Simulation summary

RPBE//r2SCAN+rVV10 gives the etch step (*Si)SiCl3 + Cl(g) → *Si• + SiCl4(g) (Cl• breaking the last Si-Si back bond; once the site has reacted with 2 HCl) on Si(111), with one H on each top Si atom (1.15 nm² cell) (remark: not checked against measurements; the path was followed in a higher electronic state; without the halogen atom's spin-orbit coupling) a reaction energy (from the separated reactants to the adsorbed products, before desorption) of -3.23 eV.
r2SCAN+rVV10//rev-vdW-DF2 predicts that CH4(ads) → CH3(ads) + H(ads) on Ru(0001) with a preadsorbed CH3 density of 6.9 nm⁻² (lateral cell area: 1.02 nm²) (remark: not checked against measurements) has a reaction energy (each species adsorbed separately) of 0.12 eV.
r2SCAN+rVV10 gives the reaction Si-Si + H2O → Si-OH + H-Si of one molecule with one Si-Si bond in a-Si:H supercell of composition H12Si108 (hydrogen atomic fraction 10%) (lowest of all such bonds tested) (remark: this method missed its lab check on reaction energies; a learned potential made the glass; some cells of the glass have a lower form; includes a settling of the glass itself) a reaction energy (from the free gas and the empty glass, negative if favourable) of -2.00 eV.
optB88-vdW//r2SCAN+rVV10 predicts that the reaction O-[C4H12NSi]* + AlMe2(OiPr) → O-AlMe(OiPr)* + [C4H12NSi]Me (AlMe2(OiPr) = isopropoxodimethylaluminium) at a full inhibitor layer of bis(dimethylamino)dimethylsilane (bound by SiMe2(NMe2)2 + H* → SiC4H12N* + C2H7N; 1.8 per nm²), less one molecule per cell, on non-crystalline Al2O3 with 7.2 surface OH groups per square nanometer (slab cell with a surface area of 1.11 nm²) (remark: not checked against measurements; one patch of a glass that a learned potential made; other bonds change too; the slab has a lower form) has a reaction energy (from the separated reactants to the adsorbed products) of -2.03 eV and a reaction energy (from the separated reactants to the separated products) of -0.77 eV.
r2SCAN+rVV10 gives the reaction MoO2Cl* → MoO2* + Cl* (further dissociation; following MoO2Cl2 → MoO2Cl* + Cl*; the grafted Mo is bonded to three Pt of the surface) on bare Pt(111) (1.07 nm² cell) (remark: not checked against measurements; its electronic state is in doubt) a reaction energy of 0.54 eV and a reaction energy (to the product, at the best site found) of 0.46 eV.
r2SCAN+rVV10//rev-vdW-DF2 predicts that the surface reaction Ti(NH)Br2(ads) → Ti(HBr)NBr(ads) on TiN(100) with N/Ti termination (remark: this method puts whole depositions too far uphill) has a reaction energy (each species adsorbed separately) of 3.01 eV.
RPBE//rev-vdW-DF2 predicts that the reaction CH2* → CH* + H* on Ir(111) precovered with 3.9 C per nm² (1.03 nm² cell) (remark: not checked against measurements; an adsorbed state may be short-lived; the layer rearranges into a lower form than its reference; the search may have missed a lower arrangement of the layer) has a reaction energy (each species adsorbed separately) of -0.35 eV.
optB88-vdW//rev-vdW-DF2 gives CHCC* dissociation to CH* + C2* on Al3Ta(110)-Al (remark: not checked against measurements) a reaction energy (each species adsorbed separately) of 1.29 eV.
PBE0-D3(BJ) on r2SCAN+rVV10 geometries predicts that the reaction Hf-O + HCl → Hf-Cl + H-O of one molecule with one Hf-O bond in HfO2 with an amorphous structure (lowest of all such bonds tested) (remark: the same calculation in r2SCAN+rVV10 missed its lab check on reaction energies; a learned potential made the glass; the search is unsure in glasses with a metal; the attacked bond doesn't fully break) has a reaction energy (from the free gas and the empty glass, negative if favourable) of -0.74 eV.
rev-vdW-DF2 predicts that the reaction MoCp(CO)2(NO)* → Mo(cyclo[CCHCHCHCH])(CO)2(NO)* + H* on Mo(321) (remark: this method puts whole depositions too far uphill) has a reaction energy (each species adsorbed separately) of -0.55 eV.
rev-vdW-DF2 gives the reaction Mo((CH3)3CN)N* → Mo((CH3)3CN)* + N* on Mo/N-terminated β-Mo2N(001) (remark: this method puts whole depositions too far uphill; the program warned about an electronic state) a reaction energy (each species adsorbed separately) of 0.34 eV.
optB88-vdW//rev-vdW-DF2 predicts that the reaction SiBr2I* → SiBrI* + Br* on Si-terminated TiSi(210) (axes b < c < a) (remark: not checked against measurements) has a reaction energy (each species adsorbed separately) of -0.25 eV.
r2SCAN+rVV10 gives the reaction HfI4 → HfI3* + I* at a full inhibitor layer of acetic acid (bound by AcOH → C2H3O2* + ½ H2; 6.7 per nm²) on bare Cu(111) (1.48 nm² cell) (remark: not checked against measurements; the inhibitors move aside, over an unknown barrier) a reaction energy (from the separated reactants to the adsorbed products) of -2.25 eV.
optB88-vdW//r2SCAN+rVV10 predicts that the reaction Mo(CO)6 → Mo(CO)5* + CO on non-crystalline SiO2 with 4.1 surface OH groups per square nanometer (slab cell with a surface area of 1.45 nm²) (remark: not checked against measurements; one patch of a glass that a learned potential made; the slab has a lower form) has a reaction energy (from the separated reactants to the adsorbed products) of -0.08 eV, a reaction energy (from the separated reactants to the separated products) of 0.06 eV and a desorption energy of the gaseous product of 0.14 eV.
r2SCAN+rVV10//rev-vdW-DF2 gives the reaction TiCpCl2* + AlH(CH3)2Cl* → TiHCpCl2* + Al(CH3)2Cl* on Al-terminated Al3Ti(110) (remark: this method puts whole depositions too far uphill; may include the slab's own magnetism; an adsorbate has partly split) a reaction energy (each species adsorbed separately) of 0.20 eV.
r2SCAN+rVV10//rev-vdW-DF2 predicts that the dissociation of adsorbed CH2C into adsorbed CHC and H on the Al/Ni-terminated NiAl(110) surface (remark: not checked against measurements) has a reaction energy (each species adsorbed separately) of 0.01 eV.